DFT results

P-type conduction in 3R-YCuO₂ was studied in HSE06 + SOC, where its thermopower at 300 K for a doping level of 1e+18 cm⁻³ equals 756 μV/K, its thermopower at 300 K for a doping level of 1e+19 cm⁻³ equals 558 μV/K, its thermopower at 300 K for a doping level of 1e+20 cm⁻³ equals 360 μV/K and its thermopower at 300 K for a doping level of 1e+21 cm⁻³ equals 166 μV/K.
Within r²SCAN + SOC, p-type conduction in rhombohedral HfSe₂ (hafnium(IV) selenide) (space group R3̄m, rhombohedral) (remark: The undoped crystal's own electrons and holes change the coefficient by 10 μV/K or more up to 10¹⁸ per cm³ at 600 K and up to 10¹⁹ at 900 K, and the second set's often at heavier doping and lower temperature too. Those values hang on the gap, and on giving electrons and holes the same relaxation time. r2SCAN usually makes a gap too narrow. HSE06 gives these bands a gap of 0.83 eV) is found to have a thermopower at 300 K for a doping level of 1e+18 cm⁻³ of 403 μV/K, a thermopower at 300 K for a doping level of 1e+19 cm⁻³ of 216 μV/K, a thermopower at 300 K for a doping level of 1e+20 cm⁻³ of 92 μV/K and a thermopower at 300 K for a doping level of 1e+21 cm⁻³ of 29 μV/K.
Within r²SCAN + SOC, holes in BaV2O6 (space group C2/m) (remark: The holes are so heavy that they may hop rather than move in bands, which the calculation assumes) is found to have a thermopower at 300 K for a doping level of 1e+18 cm⁻³ of 824 μV/K, a thermopower at 300 K for a doping level of 1e+19 cm⁻³ of 626 μV/K, a thermopower at 300 K for a doping level of 1e+20 cm⁻³ of 428 μV/K and a thermopower at 300 K for a doping level of 1e+21 cm⁻³ of 230 μV/K.
Within r²SCAN + SOC, p-type conduction in tetragonal indium(II) telluride (remark: The undoped crystal's own electrons and holes change the coefficient by 10 μV/K or more up to 10¹⁹ per cm³ at 300 K, up to 10²⁰ at 600 K and up to 10²⁰ at 900 K, and the second set's often at heavier doping and lower temperature too. Those values, of which some even have their sign reversed, hang on the overlap, and on giving electrons and holes the same relaxation time. r2SCAN can close a real gap. HSE06 gives these bands a gap of 0.15 eV) is found to have a thermopower at 300 K for a doping level of 1e+18 cm⁻³ of -48 μV/K, a thermopower at 300 K for a doping level of 1e+19 cm⁻³ of -6 μV/K and a thermopower at 300 K for a doping level of 1e+20 cm⁻³ of 52 μV/K.
Within HSE06 + SOC, p-type conduction in half-Heusler TiPdSn (space group F4̄3m, cubic) is found to have a thermopower at 300 K for a doping level of 1e+18 cm⁻³ of 640 μV/K, a thermopower at 300 K for a doping level of 1e+19 cm⁻³ of 442 μV/K, a thermopower at 300 K for a doping level of 1e+20 cm⁻³ of 249 μV/K and a thermopower at 300 K for a doping level of 1e+21 cm⁻³ of 89 μV/K.
Electrons in Rb3AlO3 (space group C2/m) was studied in r²SCAN + SOC, where its thermopower at 300 K for a doping level of 1e+18 cm⁻³ equals -376 μV/K, its thermopower at 300 K for a doping level of 1e+19 cm⁻³ equals -188 μV/K and its thermopower at 300 K for a doping level of 1e+20 cm⁻³ equals -56 μV/K.
Within r²SCAN + SOC, free carriers (electrons) in tetragonal Bi2 Ni4 Sb2 Ti3 (space group I4̄2m, tetragonal) (remark: The undoped crystal's own electrons and holes change the coefficient by 10 μV/K or more up to 10¹⁹ per cm³ at 600 K and up to 10²⁰ at 900 K, and the second set's often at heavier doping and lower temperature too. Those values hang on the gap, and on giving electrons and holes the same relaxation time. HSE06 gives these bands a gap of 0.63 eV) is found to have a thermopower at 300 K for a doping level of 1e+18 cm⁻³ of -597 μV/K, a thermopower at 300 K for a doping level of 1e+19 cm⁻³ of -400 μV/K, a thermopower at 300 K for a doping level of 1e+20 cm⁻³ of -214 μV/K and a thermopower at 300 K for a doping level of 1e+21 cm⁻³ of -80 μV/K.
Within HSE06 + SOC, free carriers (electrons) in orthorhombic La1 O1 Se1 (space group Cmce, orthorhombic) is found to have a thermopower at 300 K for a doping level of 1e+18 cm⁻³ of -698 μV/K, a thermopower at 300 K for a doping level of 1e+19 cm⁻³ of -500 μV/K, a thermopower at 300 K for a doping level of 1e+20 cm⁻³ of -304 μV/K and a thermopower at 300 K for a doping level of 1e+21 cm⁻³ of -118 μV/K.
Free carriers (electrons) in monoclinic Cd3 S1 Se2 (space group Cc, monoclinic) was studied in HSE06 + SOC, where its thermopower at 300 K for a doping level of 1e+18 cm⁻³ equals -236 μV/K, its thermopower at 300 K for a doping level of 1e+19 cm⁻³ equals -84 μV/K and its thermopower at 300 K for a doping level of 1e+20 cm⁻³ equals -23 μV/K.
Within r²SCAN + SOC, free carriers (electrons) in tetragonal CuN₃ (cuprous azide) (space group I4₁/amd, tetragonal) (remark: The undoped crystal's own electrons and holes change the coefficient by 10 μV/K or more up to 10¹⁸ per cm³ at 900 K, and the second set's often at heavier doping and lower temperature too. Those values hang on the gap, and on giving electrons and holes the same relaxation time. r2SCAN usually makes a gap too narrow. HSE06 gives these bands a gap of 2.03 eV) is found to have a thermopower at 300 K for a doping level of 1e+18 cm⁻³ of -446 μV/K, a thermopower at 300 K for a doping level of 1e+19 cm⁻³ of -267 μV/K, a thermopower at 300 K for a doping level of 1e+20 cm⁻³ of -160 μV/K and a thermopower at 300 K for a doping level of 1e+21 cm⁻³ of -81 μV/K.
P-type conduction in pyrochlore lanthanum dititanate (space group Fd3̄m, cubic) was studied in r²SCAN + SOC, where its thermopower at 300 K for a doping level of 1e+18 cm⁻³ equals 634 μV/K, its thermopower at 300 K for a doping level of 1e+19 cm⁻³ equals 438 μV/K, its thermopower at 300 K for a doping level of 1e+20 cm⁻³ equals 262 μV/K and its thermopower at 300 K for a doping level of 1e+21 cm⁻³ equals 133 μV/K.
Within r²SCAN + SOC, electrons in BaIn2(P2O7)2 (space group C2/c) is found to have a thermopower at 300 K for a doping level of 1e+18 cm⁻³ of -406 μV/K, a thermopower at 300 K for a doping level of 1e+19 cm⁻³ of -215 μV/K and a thermopower at 300 K for a doping level of 1e+20 cm⁻³ of -69 μV/K.